compound & space group & system & theory & remark & hole mass (harmonic mean over directions) [m_e] \\
\hline
TiSiO$_4$ & I-4m2 & - & r²SCAN & - & 3.605 \\
NaMg$_2$AlSeS$_3$ & Cm & +2% (010) biaxial strain, out-of-plane dimension fixed & HSE06 & doubtful & 1.891 \\
CdI2-type HfSe$_2$ & - & - & vdW-DF2 & - & 0.640 \\
AgAuN$_2$O$_6$ & P2 & - & PBEsol & doubtful & 1.753 \\